Ir(cyclo[C(CHCH3)CHCHCHCH]) adsorbed on Al/Ir-terminated IrAl(110)
functional: r2SCAN+rVV10//rev-vdW-DF2
remark: the same calculation in rev-vdW-DF2 missed its lab check
formation energy referenced to solid Ir and gas-phase CH4 and H2: 7.44 eV

additional H2O unit in noncrystalline In2O3 (present as the molecule or as two hydroxyl species), at a site beside a void where it rests at charge 0 as two hydroxyls, with O bonded to In at 2.19 Å, In at 2.20 Å, In at 2.62 Å, and O bonded to In at 2.21 Å, In at 2.23 Å, Fermi level at the conduction band minimum, against water vapour
functional: DFT-HSE06
remark: a learned potential made the glass; not checked against measurements, and a related check on crystals missed; without dispersion; one site in one model
defect formation energy, q = 0: -0.90 eV

an O vacancy near the interface of amorphous HfO2 on amorphous InGa3Zn2O8, 4.4 Å into the amorphous HfO2 from interface 1, at a site bonded to 3 Hf, Fermi level at the VBM of amorphous InGa3Zn2O8, against O2 molecules
functional: HISS
remark: one site in one model; the defect moves or rebonds away from this site; a lower structure may be missing; not checked against measurements
formation energy (q = +2): -4.79 eV

MoCpN(CO)2 adsorbed on Mo(110)
functional: optB88-vdW//rev-vdW-DF2
remark: the same calculation in rev-vdW-DF2 missed its lab check
E_form (ref. Mo(s), CH4(g), H2O(g), NH3(g), H2(g)): 3.51 eV

Ru(cyclo[CCHCHCHCH])Cp adsorbed on Ru(0001)
functional: RPBE//rev-vdW-DF2
remark: the same calculation in rev-vdW-DF2 missed its lab check
formation energy referenced to solid Ru and gas-phase CH4 and H2: 12.24 eV

cyclo[CCCHCHCHCH] adsorbed on Si-terminated C54-TiSi2(111)
functional: r2SCAN+rVV10//rev-vdW-DF2
remark: the same calculation in rev-vdW-DF2 missed its lab check
reaction energy of formation from gaseous CH4 and gaseous H2: 7.25 eV

interstitial molecular N2 in amorphous indium gallium oxide (In:Ga = 3:1), at a site beside a void where it rests at charge 0 as an N2 molecule, with N bonded to In at 2.60 Å, and N bonded to In at 2.49 Å, Fermi level at the conduction band minimum, against N2 gas
functional: DFT-r2SCAN
remark: a learned potential made the glass; not checked against measurements; without dispersion; one site in one model
defect formation energy, q = 0: 1.72 eV

Rh(111)-adsorbed SiHN(C(CH3)(NCH3))(CH3)
functional: r2SCAN+rVV10//rev-vdW-DF2
remark: the same calculation in rev-vdW-DF2 missed its lab check; some starts fell apart, so it may be short-lived; the slab's lower magnetic state isn't used
formation energy referenced to gas-phase CH4, NH3, SiH4 and H2: 1.42 eV

CH3CH(CH2)NC(CH3)NCH(CH3)CH3 adsorbed on Al-terminated θ-CuAl2(001)
functional: r2SCAN+rVV10//rev-vdW-DF2
remark: the same calculation in rev-vdW-DF2 missed its lab check
formation energy w.r.t. CH4(g) + NH3(g) + H2(g): 6.03 eV

silicon vacancy close to the Si(110)/SiO2 interface, 8.6 Å into the Si from interface 1, at a site bonded to 4 Si, Fermi level at the VBM of Si, against Si
functional: DFT-HSE06
remark: one site in one model; not checked against measurements
formation energy (q = +2): 4.20 eV
formation energy (q = +1): 4.06 eV
formation energy (q = 0): 4.14 eV
formation energy (q = -1): 4.89 eV
formation energy (q = -2): 5.81 eV

F_O in amorphous Ga-Zn oxide (Ga:Zn = 1:2), at an O site originally bonded to Ga at 1.86 Å, Ga at 1.87 Å, Zn at 2.00 Å, Fermi level at the conduction band minimum, against ½F2 and ½O2
functional: DD-PBE0
remark: a learned potential made the glass; not checked against measurements; one site in one model
defect formation energy, q = +1: 0.33 eV

nitrogen substituting for oxygen in amorphous InGaZnO4 with a low density of 5.53 g/cm³, at an O site originally bonded to Ga at 1.85 Å, Zn at 1.87 Å, Zn at 1.97 Å, Fermi level at the conduction band minimum, against ½N2 and ½O2
functional: DD-PBE0
remark: a learned potential made the glass; not checked against measurements, and a related check on crystals missed; one site in one model
defect formation energy, q = +1: 5.82 eV
defect formation energy, q = -1: 4.01 eV